Calculated properties

compound & symmetry & case & theory & remark & result & experiment \\
\hline
trigonal INiO$_6$Rb & P312 & external pressure of 1.5 GPa & r²SCAN & - & onset of strong absorption (10 per μm) 1.973 eV; reflectance at 589 nm 29.20 %; refractive index at 589 nm 3.093; extinction coefficient at 589 nm 0.850; refractive index at 193 nm 1.264; extinction coefficient at 193 nm 0.609 & - \\
MgCdTe2 & Amm2 & +1% uniaxial strain along [010] & PBEsol & - & onset of strong absorption (10 per μm) 2.458 eV; reflectance at 589 nm 27.36 %; refractive index at 589 nm 3.180; extinction coefficient at 589 nm 0.198; refractive index at 193 nm 1.136; extinction coefficient at 193 nm 2.425 & - \\
monoclinic As$_2$S$_3$ (arsenious sulfide) & P2$_1$/m & constrained to the Sb$_2$S$_3$ lattice & HSE06+D3(BJ) & doubtful & onset of strong absorption (10 per μm) 1.562 eV & - \\
Rb2GeBr3Cl2I & Cm & Cm order with 60% unlike pairs & PBE0 & - & onset of strong absorption (10 per μm) 2.918 eV; reflectance at 589 nm 12.94 %; refractive index at 589 nm 2.124; extinction coefficient at 589 nm 0.000; refractive index at 193 nm 2.639; extinction coefficient at 193 nm 0.257 & - \\
molybdic anhydride-II & - & +3% shear deformation between [100] and [010] & r²SCAN & - & onset of strong absorption (10 per μm) 3.371 eV; reflectance at 589 nm 20.53 %; refractive index at 589 nm 2.657; extinction coefficient at 589 nm 0.000; refractive index at 193 nm 1.604; extinction coefficient at 193 nm 1.304 & unstrained MoO3 (Pnma): refractive index 2.3 \\
monoclinic N$_3$PSi$_2$ & P2$_1$ & - & HSE06 & - & onset of strong absorption (10 per μm) 3.837 eV; reflectance at 589 nm 20.23 %; refractive index at 589 nm 2.635; extinction coefficient at 589 nm 0.000; refractive index at 193 nm 3.024; extinction coefficient at 193 nm 1.359 & - \\
trigonal CaSn$_2$Te$_3$ & P$\bar{3}$m1 & - & optB86b-vdW & - & onset of strong absorption (10 per μm) 1.438 eV; reflectance at 589 nm 57.92 %; refractive index at 589 nm 5.763; extinction coefficient at 589 nm 3.009; refractive index at 193 nm 1.064; extinction coefficient at 193 nm 1.488 & - \\
HgBrI & Cmc21 & at 2 GPa & rev-vdW-DF2 & - & onset of strong absorption (10 per μm) 2.182 eV; reflectance at 589 nm 30.44 %; refractive index at 589 nm 3.423; extinction coefficient at 589 nm 0.347; refractive index at 193 nm 1.920; extinction coefficient at 193 nm 1.868 & - \\
trigonal AgAlBaF$_6$ & P312 & external pressure of 3 GPa & r²SCAN & - & onset of strong absorption (10 per μm) 6.868 eV; reflectance at 589 nm 3.978 %; refractive index at 589 nm 1.498; extinction coefficient at 589 nm 0.000; refractive index at 193 nm 1.690; extinction coefficient at 193 nm 0.047 & - \\
ScCl3 & Pmmn & - & rev-vdW-DF2 & - & onset of strong absorption (10 per μm) 3.265 eV; reflectance at 589 nm 13.71 %; refractive index at 589 nm 2.176; extinction coefficient at 589 nm 0.000; refractive index at 193 nm 1.369; extinction coefficient at 193 nm 1.139 & - \\
tetragonal Li$_2$MoNaO$_4$ & I$\bar{4}$2m & - & PBEsol & - & onset of strong absorption (10 per μm) 4.372 eV; reflectance at 589 nm 10.82 %; refractive index at 589 nm 1.956; extinction coefficient at 589 nm 0.185; refractive index at 193 nm 2.426; extinction coefficient at 193 nm 1.049 & - \\
orthorhombic K$_2$PdSe$_2$ & Cmc2$_1$ & constrained to the K$_2$PdS$_2$ lattice & r²SCAN & - & onset of strong absorption (10 per μm) 2.044 eV; refractive index at 589 nm 3.366; refractive index at 193 nm 1.574; extinction coefficient at 193 nm 1.072 & - \\